Formula  Space group  System  Theory  Volume [Å³/atom]
cubic K2MgSnF6  Fm-3m  at 5 GPa  DFT (PBE)  15.5
tetragonal lead zirconate titanate 50/50 (Pb2ZrTiO6)  I4/m  under biaxial strain of +2.4% in the (001) plane  DFT (PBEsol)  13.4
orthorhombic WRuCuAl  Pmmm  at 5 GPa  r2SCAN meta-GGA  13.7
tetragonal Ba2TiSnO6  P4/mmm  under biaxial strain of +2% in the (001) plane  rigid-ion Morse (force field)  13.8